Hf6Fe5Co (space group Immm)
functional: PBEsol+DMFT
largest paramagnetic-state d-shell local moment at long times: 0.461 μ_B
largest instantaneous d-shell magnetic moment: 1.654 μ_B
m*/m_band: 1.531

LaH2I (space group R-3m), sheet, 2 layers
functional: DFT (LDA)
IP: 6.05 eV

NaAgCd2In2S6 (space group Pm)
functional: PET-MAD-S 1.6 (machine-learned potential)
bulk modulus K: 49 GPa

HfN (space group P63/mmc), (10-10) surface, 5.4 Å film
functional: r2SCAN+D3(BJ)
remark: doubtful: the average over energy may be far from the value at the Fermi level itself, and can even change the other way
density of electronic states g(E) within roughly 0.2 eV on either side of the Fermi level: 0.405 states/eV per atom

NaLi2InF6 (space group R3), neutral Li-on-Na antisite, 40-atom cell
functional: AM05
theoretical largest eigenvalue gap in the neighborhood of the Fermi level: 5.283 eV
theoretical highest occupied to lowest unoccupied eigenvalue gap: 5.283 eV

Ta10BiSb (space group C2/m)
functional: SevenNet-l3i5 (machine-learned potential)
remark: doubtful: it relaxed to a cell whose proportions differ from the given one's by over 8%
V/N: 19.0 Å³/atom

zircon (ZrSiO4), point defect Sb_Si, 1 in 6
functional: DFT-PBEsol
remark: doubtful
net magnetic moment of the simulation cell (spin only): 0.375 μ_B
maximum site-projected spin moment: 0.050 μ_B

La3Zn2Sn2 (0 1 0) (space group Immm), 9.0 Å film
functional: DFT-r2SCAN
work function Φ: 3.18 eV